1. As5Sc (space group P21/m): HSE06 calculated energy gap 0.36 eV
2. B4NiY (space group I4/mmm), (111) surface plane, treated as non-magnetic: r2SCAN+rVV10 work function φ 4.26 eV
3. La4AuO4I3 (space group Amm2): HSE06 calculated energy gap 3.21 eV
4. MoO6Sc2 (space group P42/mnm): r2SCAN+U maximum eigenvalue of the hole effective-mass tensor 2.46 m_0, splitting between the top two valence bands at the VBM 0.58 eV, closest approach in energy of the top valence band to the next lower band around the VBM 0.24 eV, energy separation between the VBM and the opposite-spin valence band edge 0.00 eV
5. Ti2Ga2Al (space group P4/m): r2SCAN+rVV10 magnetic moment 0.00 μ_B/atom
6. Cu3GaIn2Se6 (space group C2), point defect Cr(Cu): the study of a defect (r2SCAN, along one configuration coordinate) defect emission linewidth (FWHM) at T = 300 K 0.14 eV
7. HoNiSb2 (space group P4/nmm): r²SCAN (remark: 4f moments left out) magnetic moment 0.00 μ_B/atom
8. TmAgW2O8 (space group P2/c), (010) surface: G0W0 from r2SCAN, with the vacuum from r2SCAN (remark: 4f levels left out) ionization energy (G0W0) 7.11 eV, G0W0 electron affinity 3.69 eV
9. PbTe3 (space group P4/mmm): HSE06+D3 magnetic moment 0.00 μ_B/atom
10. Ni5P4 (pentanickel tetraphosphide) (space group P63mc): r²SCAN K_0 186 GPa
11. MgNi8Co3(PO4)8 (space group P1): r2SCAN+U (remark: the magnetic order is undecided) maximum local magnetic moment 2.61 Bohr magnetons, saturation magnetic polarisation J_s 0.06 T, energy change from FM to the most stable non-FM ordering -5 meV per magnetic atom
12. AsMnNi (space group P-62m): r²SCAN V/N 13.7 Å3/atom
13. CaSb2 (space group C2/m): r2SCAN+rVV10 magnetic moment 0.00 μ_B/atom
14. Mn2Pt5Ge (space group Pbam): r²SCAN K_0 205 GPa
15. Sc4Bi3 (space group I-43d): r²SCAN mass density 7.57 g cm⁻³, energy above the lowest-energy combination of other phases 21 meV atom⁻¹, atomization energy per atom 4.03 eV/atom, DOS(E_F) 0.35 per eV per atom
16. pyrochlore indium germanate: HSE06 calculated minimum vertical gap between the valence and conduction bands 3.17 eV, bandgap calculated with spin–orbit coupling (SOC) 3.15 eV, mass density 7.05 g cm⁻³, energy above the lowest-energy combination of other phases 30 meV atom⁻¹; vs experimental value: In2Ge2O7 (C2/m): band gap 4.43 eV
17. GeSb4Se8 (space group F-43m): r2SCAN+rVV10 mass density 5.20 g cm⁻³, energy above the lowest-energy combination of other phases 36 meV atom⁻¹, atomization energy per atom 3.09 eV/atom
18. AgCd3 (space group P-6m2): r2SCAN+rVV10 elastic shear modulus 28 GPa, Young modulus 74 GPa
19. Al35N36Nb (space group P3m1): r²SCAN (remark: the magnetic order is undecided) maximum local magnetic moment 0.80 Bohr magnetons, saturation magnetic polarisation J_s 0.03 T, energy change from FM to the most stable non-FM ordering 0.0 meV per magnetic atom
20. chalcopyrite zinc tin phosphide: HSE06 calculated energy gap 1.69 eV; vs experimental value: band gap 1.45 eV (chalcopyrite)
21. AgCdInSe3 (space group C2221): DD-r2SCANH with spin-orbit coupling calculated energy gap 1.18 eV
22. CaAl2O4 (monocalcium aluminate) (space group P21/m): r²SCAN magnetic moment 0.00 μ_B/atom
23. In2Rh3Y (space group P-3m1), (10-13) surface plane: r²SCAN work function φ 4.02 eV
24. BeP2Sn (space group I-42d), point defect Cr(Sn): r2SCAN, against HSE06's band edges acceptor level position above E_v 0.93 eV, deepest defect energy level (above the VBM or below the CBM, whichever is closer) 0.71 eV